Computed values

compound	space group	theory	formation energy [eV per atom]
CaRhSb2	P4/nmm	r2SCAN	-0.8
SrIr4In6	I-42m	r2SCAN	-0.3
monoclinic zinc palladium fluoride (ZnPdF$_5$)	C2/c	r2SCAN	-1.9
tetragonal Ba$_2$Cu$_2$Cm$_2$Ti$_2$O$_{11}$	P4/mmm	r2SCAN	-2.9